Calculated properties

1. cinnabar-type mercury selenide [P3₂21], substitutional Te impurity at the Se site, substituted fraction x = 1/12: r2SCAN+D3(BJ) computed maximum bandgap in the neighbourhood of the Fermi energy 1.009 eV, computed highest occupied to lowest unoccupied eigenvalue gap 1.009 eV [expt.: undoped HgSe (F-43m): band gap 0.0 eV (zero-gap material)]
2. Sc₂Pd [Fd-3m], substitutional Lu impurity at the Sc site (14-fold site), substituted fraction x = 1/16: r2SCAN lattice parameter a 12.48 angstrom, mean distance between the dopant and its 2 nearest neighbours 2.912 angstrom, change in cell volume per atom 0.779 %
3. Ti₅Cu [Cmmm]: EAM (force field) lowest ω_opt(Γ) (< 0 if imaginary) 143.0 cm-1
4. α-nickel molybdate [C2/m], substitutional Pt impurity at the Ni site (site 2 of 2), substituted fraction x = 1/4: OFR2 cell spin magnetic moment 6 Bohr magnetons, largest on-site spin moment 1.573 Bohr magnetons
5. SrPd₂In [Pmmn]: PBEsol D(E) averaged from about 0.4 eV below to about 0.4 eV above EF 0.390 states/eV per atom
6. LiNbO3-type ZnSnO3 [R3c], Na substituting for Sn, 1 in 8: PBEsol cell spin magnetic moment 3 Bohr magnetons, largest on-site spin moment 0.212 Bohr magnetons
7. TbCuSi [P6₃/mmc], neutral Si on the Cu site, 24 atoms/cell: optPBE-vdW D(E) averaged from about 0.4 eV below to about 0.4 eV above EF 1.857 states/eV per atom, spin polarization near the Fermi level -75.54 %, cell spin magnetic moment 47.55 Bohr magnetons, largest on-site spin moment 5.743 Bohr magnetons
8. RhCu₅ [R32], neutral Cu vacancy defect (next to 10 Cu and 2 Rh), 24 atoms/cell: LDA D(E) averaged from about 0.4 eV below to about 0.4 eV above EF 0.548 states/eV per atom
9. Ca₂Mg₉La [C2/m]: r2SCAN lattice parameter a 10.66 angstrom, b-axis lattice constant 6.157 angstrom, c lattice constant 10.58 angstrom
10. Pb4S3Se [P21/m], (010) surface, 10.5 Å film: r2SCAN ionization potential 4.70 eV
11. eta2-AlCu [C2/m], Pd substituting for Cu (site 2 of 3), 1 in 15: HSE06 substitutional energy -1.64 eV
12. Y₆Zn₅Sn [Immm], neutral interstitial B atom, 24-atom cell, chemical potentials of the pure elements: PBEsol defect formation energy 0.83 eV
13. CaAg₂S₂ [P-3m1], (11-20)-oriented surface, d_slab = 4.1 Å: r2SCAN ionization potential 4.87 eV
14. MnCo₂Ge [Fm-3m], substitutional As impurity at the Co site, substituted fraction x = 1/16: r2SCAN lattice parameter a 5.744 angstrom, mean distance between the dopant and its 8 nearest neighbours 2.587 angstrom, change in cell volume per atom 3.132 %
15. LaTa₂Fe₃ [P4/mmm], (110)-oriented surface, d_slab = 6.4 Å: AM05 D(E) averaged from about 0.2 eV below to about 0.2 eV above EF 1.339 states/eV per atom, spin polarization near the Fermi level -49.80 %, largest on-site spin moment 1.660 Bohr magnetons
16. BiSb₂Te₄ [R-3m], neutral Bi vacancy defect, 28-atom cell, chemical potentials of the pure elements: rVV10 (remark: doubtful) defect formation energy -0.27 eV
17. BaPt₂Au₃ [P6/mmm]: PBEsol (remark: doubtful) D(E) averaged from about 0.4 eV below to about 0.4 eV above EF 0.399 states/eV per atom
18. RbMnCl₂Br [I4/mcm], neutral Cl vacancy defect, 30 atoms/cell: PBEsol (remark: doubtful) cell spin magnetic moment 0.019 Bohr magnetons, largest on-site spin moment 4.176 Bohr magnetons
19. Ir2Co3 [I4/mmm]: GAM (remark: doubtful: it includes the strain energy of another functional's geometry) E_f 0.07 eV atom⁻¹
20. PtSn4-type IrSn₄, (010)-oriented surface, d_slab = 11.5 Å: vdW-DF-cx workfunction 4.28 eV
21. SnHfSe₃ [P-1], substitutional Ta impurity at the Hf site, substituted fraction x = 1/6: HSE06 (remark: doubtful: it includes the strain energy of another functional's geometry) substitutional energy 2.66 eV
22. CuC₂NH₂Br, substitutional Te impurity at the Br site in a sheet, doped with 16.7% tellurium: HSE06 (remark: doubtful) ionization potential 5.00 eV
23. Cs2V5O13 [I4mm], neutral O vacancy (site 4 of 4), 40-atom cell: r2SCAN+D3(BJ)-ATM cell spin magnetic moment 2 Bohr magnetons, largest on-site spin moment 0.634 Bohr magnetons
24. Zr₄GaSi, film, in (101) orientation,, ca. 8 Å thick, in the ordered crystal's own setting: optPBE-vdW D(E) averaged from about 0.2 eV below to about 0.2 eV above EF 0.944 states/eV per atom
25. BaCa₃Pd [Pm-3m], neutral Pd vacancy defect, 40 atoms/cell: PBEsol D(E) averaged from about 0.4 eV below to about 0.4 eV above EF 0.927 states/eV per atom
26. Pt₃Cu₂ [P-3m1], (10-10)-oriented surface, d_slab = 4.7 Å: r2SCAN surface formation energy 2.10 J/m^2
27. SRO [I4/mcm]: r2SCAN lattice parameter a 5.521 angstrom, c lattice constant 7.961 angstrom
28. Ru₂B₃ [P6₃/mmc], substitutional Ga impurity at the Ru site, doped with 6.25% gallium: PBEsol D(E) averaged from about 0.4 eV below to about 0.4 eV above EF 0.249 states/eV per atom
29. HfS₂Cl₂ [C2/m]: rev-vdW-DF2 lowest ω_opt(Γ) (< 0 if imaginary) 86.35 cm-1
30. ZrW₂Mo₃N₆ [P312]: PBEsol lattice parameter a 4.969 angstrom, c lattice constant 5.719 angstrom, density 11.28 g/cm³, average nearest-neighbour interatomic distance 2.164 angstrom, mean bond length at the Mo site for 6-fold coordination 2.192 angstrom
31. CZTS [Pmn2₁], substitutional Ga impurity at the Zn site, substituted fraction x = 1/4: HSE06 (remark: doubtful: it includes the strain energy of another functional's geometry) substitutional energy 1.31 eV
32. InSnTe, two-dimensional crystal: TPSS EA 4.40 eV